First-principles data

crystal, symmetry, functional, result
Sr3CaZn, C2/m, r2SCAN, mean net atomic charge of Sr from Bader analysis 0.84 e; mean net atomic charge of Ca from Bader analysis -1.10 e; mean net atomic charge of Zn from Bader analysis -1.41 e
ScB9N, R-3m, r2SCAN, mean net atomic charge of Sc from Bader analysis 1.70 e; mean net atomic charge of B from Bader analysis 0.06 e; mean net atomic charge of N from Bader analysis -2.23 e
monoclinic LaCoC2, #9, r2SCAN, mean net atomic charge of La from Bader analysis 1.68 e; mean net atomic charge of Co from Bader analysis 0.15 e; mean net atomic charge of C from Bader analysis -0.91 e
Tb3CuSnSe7, P63, r2SCAN, mean net atomic charge of Tb from Bader analysis 1.91 e; mean net atomic charge of Cu from Bader analysis 0.28 e; mean net atomic charge of Sn from Bader analysis 1.29 e; mean net atomic charge of Se from Bader analysis -1.04 e
hexagonal LaSF, #187, r2SCAN, mean net atomic charge of La from Bader analysis 2.11 e; mean net atomic charge of S from Bader analysis -1.30 e; mean net atomic charge of F from Bader analysis -0.81 e
rhombohedral Li2LaAtO6, #148, r2SCAN, mean net atomic charge of Li from Bader analysis 0.90 e; mean net atomic charge of La from Bader analysis 2.27 e; mean net atomic charge of At from Bader analysis 3.35 e; mean net atomic charge of O from Bader analysis -1.24 e
orthorhombic Rh4GaAs, #26, r2SCAN, mean net atomic charge of Rh from Bader analysis -0.22 e; mean net atomic charge of Ga from Bader analysis 0.65 e; mean net atomic charge of As from Bader analysis 0.22 e
monoclinic NaUO3Cl, #11, r2SCAN+rVV10, mean net atomic charge of Na from Bader analysis 0.90 e; mean net atomic charge of U from Bader analysis 2.97 e; mean net atomic charge of O from Bader analysis -1.06 e; mean net atomic charge of Cl from Bader analysis -0.68 e
monoclinic Na2NpSnS4, #10, r2SCAN, mean net atomic charge of Na from Bader analysis 0.87 e; mean net atomic charge of Np from Bader analysis 2.01 e; mean net atomic charge of Sn from Bader analysis 1.11 e; mean net atomic charge of S from Bader analysis -1.21 e
tetragonal Fe2Rh5ZnB2, #127, r2SCAN, mean net atomic charge of Fe from Bader analysis 0.84 e; mean net atomic charge of Rh from Bader analysis -0.44 e; mean net atomic charge of Zn from Bader analysis 0.34 e; mean net atomic charge of B from Bader analysis 0.10 e
tetragonal C2H3InO5, #122, r2SCAN+rVV10, mean net atomic charge of In from Bader analysis 2.07 e; mean net atomic charge of H from Bader analysis 0.30 e; mean net atomic charge of C from Bader analysis 1.68 e; mean net atomic charge of O from Bader analysis -1.27 e
trigonal RbNaTaBr6, #163, r2SCAN+rVV10, mean net atomic charge of Rb from Bader analysis 0.86 e; mean net atomic charge of Na from Bader analysis 0.87 e; mean net atomic charge of Ta from Bader analysis 2.09 e; mean net atomic charge of Br from Bader analysis -0.64 e
rhombohedral Cs2RbNp3O12, #166, r2SCAN, mean net atomic charge of Cs from Bader analysis 0.92 e; mean net atomic charge of Rb from Bader analysis 0.89 e; mean net atomic charge of Np from Bader analysis 2.96 e; mean net atomic charge of O from Bader analysis -0.97 e
tetragonal Fe2Pt, #141, r2SCAN, mean net atomic charge of Fe from Bader analysis 0.53 e; mean net atomic charge of Pt from Bader analysis -1.06 e
tetragonal IrPd3, #139, r2SCAN, mean net atomic charge of Ir from Bader analysis -0.06 e; mean net atomic charge of Pd from Bader analysis 0.02 e
tetragonal Ti3Se, #82, r2SCAN, mean net atomic charge of Ti from Bader analysis 0.59 e; mean net atomic charge of Se from Bader analysis -1.77 e
LaPTe, Pnma, r2SCAN+rVV10, mean net atomic charge of La from Bader analysis 1.66 e; mean net atomic charge of P from Bader analysis -0.63 e; mean net atomic charge of Te from Bader analysis -1.03 e
CePdSb, P63/mmc, r2SCAN, mean net atomic charge of Ce from Bader analysis 1.59 e; mean net atomic charge of Pd from Bader analysis -0.83 e; mean net atomic charge of Sb from Bader analysis -0.76 e
orthorhombic LaIrAuAl5, #44, r2SCAN, mean net atomic charge of La from Bader analysis 1.55 e; mean net atomic charge of Ir from Bader analysis -4.70 e; mean net atomic charge of Au from Bader analysis -3.55 e; mean net atomic charge of Al from Bader analysis 1.34 e
Mn5Si3-type Zr5Si3, P63/mcm, r2SCAN, mean net atomic charge of Zr from Bader analysis 1.17 e; mean net atomic charge of Si from Bader analysis -1.95 e
Y3ScMg4, P4/mmm, r2SCAN, mean net atomic charge of Y from Bader analysis 1.00 e; mean net atomic charge of Sc from Bader analysis 0.88 e; mean net atomic charge of Mg from Bader analysis -0.97 e
tetragonal Sr2Zn5Si3, #99, r2SCAN, mean net atomic charge of Sr from Bader analysis 1.36 e; mean net atomic charge of Zn from Bader analysis -0.06 e; mean net atomic charge of Si from Bader analysis -0.80 e
orthorhombic V2NiPt3, #25, r2SCAN, mean net atomic charge of V from Bader analysis 1.25 e; mean net atomic charge of Ni from Bader analysis -0.11 e; mean net atomic charge of Pt from Bader analysis -0.80 e
Li3V2(PO4)3, P21/c, r2SCAN+U, mean net atomic charge of Li from Bader analysis 0.91 e; mean net atomic charge of V from Bader analysis 2.07 e; mean net atomic charge of P from Bader analysis 3.90 e; mean net atomic charge of O from Bader analysis -1.55 e